LiNbO3-type zinc metagermanate, Mn substitutional on Zn (Mn_Zn), 1/8 substitution / PBEsol (remark: doubtful: the k-mesh, or the interpolation on it, may be too coarse) / cell spin magnetic moment 4.926 Bohr magnetons
KLuW2O8 [C2/c], neutral O vacancy (site 2 of 4), 24-atom cell / SOGGA / cell spin magnetic moment 2 Bohr magnetons / maximum site-projected spin moment 1.132 Bohr magnetons